## WTiP₂ (Imm2)
DFT-PBE results
ΔHf: -0.84 eV atom⁻¹

## MnCrS2 (P2)
DFT-r2SCAN results
ΔHf: -0.95 eV atom⁻¹

## NiIn2S4 (Imma)
DFT-r2SCAN results
ΔHf: -0.69 eV atom⁻¹

## CuSe₂Br (P2₁/c)
r²SCAN+D4 results
ΔHf: -0.24 eV atom⁻¹

## BaAg₃P₂O₈ (P1̄)
DFT-r2SCAN results
ΔHf: -1.86 eV atom⁻¹

## Ni₉O₁₀ (P2/m)
r²SCAN+U results
ΔHf: -1.12 eV atom⁻¹

## MnSr₂SbO₆ (I4/m)
r²SCAN+U results
ΔHf: -2.53 eV atom⁻¹

## FeVP₂ (Pmn2₁)
DFT-r2SCAN results
ΔHf: -0.63 eV atom⁻¹

## Mg₅CaP₄ (P3̄m1)
DFT-HSE06 results
ΔHf: -0.91 eV atom⁻¹

## TcOsLaO₆ (P3̄1c)
DFT-r2SCAN results
ΔHf: -2.08 eV atom⁻¹

## Zn₄AgCa₄ (I4/mmm)
DFT-r2SCAN results
ΔHf: -0.24 eV atom⁻¹

## CrB-type LaGa (Cmcm)
DFT-r2SCAN results
ΔHf: -0.69 eV atom⁻¹

## Y₂Te₄O₁₁ (C2/c)
DFT-r2SCAN results
ΔHf: -2.00 eV atom⁻¹

## scheelite-type cesium perrhenate
DFT-PBE results
ΔHf: -1.96 eV atom⁻¹
observed: CsReO4 (Pnma): formation enthalpy = -1076 kJ/mol (298 K)

## LiFe2O2N (Cmc21)
DFT-PBE results
ΔHf: -0.95 eV atom⁻¹

## UO3 (P2/m)
DFT-r2SCAN results
ΔHf: -3.21 eV atom⁻¹
observed: UO3 (amorphous): formation enthalpy = -288.8 kcal/mol (298 K)

## Li₄Rb₂Te₃ (I4/mmm)
DFT-r2SCAN results
ΔHf: -1.22 eV atom⁻¹

## Ga₂IrRuY₂ (P2₁/m)
DFT-PBE results
ΔHf: -0.70 eV atom⁻¹

## Zn₃Si₂S₇ (P4₂/mnm)
DFT-r2SCAN results
ΔHf: -0.86 eV atom⁻¹

## MgRhIn (Pmmm)
DFT-PBE results
ΔHf: -0.42 eV atom⁻¹

## ScSbO₃ (R3̄)
optB86b-vdW results
ΔHf: -2.54 eV atom⁻¹

## IrRb₂N₂ (P3̄m1)
DFT-r2SCAN results
ΔHf: -0.10 eV atom⁻¹

## ZnPtIrMn (P4mm)
DFT-r2SCAN results
ΔHf: -0.51 eV atom⁻¹

## AgGaB4S8 (P-4)
DFT-r2SCAN results
ΔHf: -0.43 eV atom⁻¹

## Al₂Zn₃Te₆ (R3)
HSEsol results
ΔHf: -0.56 eV atom⁻¹

## SnHgLu (P6̄2m)
DFT-r2SCAN results
ΔHf: -0.32 eV atom⁻¹

## ZnCoMnGe (F4̄3m)
DFT-r2SCAN results
ΔHf: 0.07 eV atom⁻¹

## CsBF₄ (cesium tetrafluoroborate) (P4/nbm)
DFT-HSE06 results
ΔHf: -3.16 eV atom⁻¹
observed: CsBF4 (Pnma): formation enthalpy = -1887.8 kJ/mol (298 K)

## OsCrCa₂O₆ (P2₁/c)
r²SCAN+rVV10 results
ΔHf: -2.49 eV atom⁻¹

## Lu₂Na₃Cl₉ (P1)
r²SCAN+rVV10 results
ΔHf: -2.41 eV atom⁻¹

## SrFeO₃ (strontium ferrate(IV)) (R3̄m)
r²SCAN+U results
ΔHf: -2.19 eV atom⁻¹

## Hf₃Sc₂Lu₂O₁₂ (P1)
DFT-PBE results
ΔHf: -3.49 eV atom⁻¹